Computed values

r2SCAN+rVV10//rev-vdW-DF2 predicts that CH3CO(ads) → CH3(ads) + CO(ads) on Rh(100) (remark: the same calculation in rev-vdW-DF2 missed its lab check) has an energy barrier for the surface reaction from the adsorbed initial state of 1.03 eV.
optB88-vdW//rev-vdW-DF2 predicts that the reaction Ir(C2H4)2(Cp)* → Ir(cyclo[CCHCHCHCH])(C2H4)2* + H* on Ir(211) (remark: the same calculation in rev-vdW-DF2 missed its lab check; an adsorbate's ring lies on the surface, and has nearly left its metal; the barrier may be far too high, as the path may not begin at the reactant's lowest pose; it probably has a faster way to split) has an energy barrier for the surface reaction from the adsorbed initial state of 1.23 eV.
RPBE//rev-vdW-DF2 predicts that the dissociation of adsorbed CH3CH(CH3)OH into adsorbed CH3C(CH3)OH and H on Cl-precovered Ru(0001) (5.9 Cl atoms per nm²) (supercell area of 1.02 nm²) (remark: the barrier may be too high, as the path starts above the reactants' lowest state; the barrier may be too low, as DFT didn't follow the whole path) has an energy barrier for the surface reaction from the adsorbed initial state of 1.36 eV and a transition-state energy referenced to the vapour-phase reactant of 1.43 eV.